Simulation summary

crystal & space group & system & theory & remark & surface formation energy [J m-2] \\
\hline
(110)-oriented zinc blende iron mononitride surface & F-43m & 7.5 Å thick & DFT (PBE) & doubtful & 1.41 \\
WSnS2Te2 & Imm2 & (110) surface, 10.7 Å film & DFT (PBEsol) & - & 0.24 \\